Computed values

Mo₃Si in Pm3̄n, No. 223, Cr₃Si structure, under uniaxial tensile stress along [100] by DFT-r2SCAN (remark: past the first instability in r2SCAN) → length of the most stretched Mo–Mo bond at 35% tensile strain 3.297 angstrom, length of the most stretched Mo–Mo bond at 37.5% tensile strain 3.358 angstrom
Mo in Im3̄m, No. 229, ordered alloy with W substituting for 1 of 16 Mo atoms, Mo₁₅W (Pm-3m), neutral cell, [100] uniaxial tension with lateral and shear stresses relaxed by DFT-r2SCAN → length of the most stretched Mo–Mo bond at 12.5% tensile strain 3.572 angstrom, length of the most stretched Mo–Mo bond at 15% tensile strain 3.662 angstrom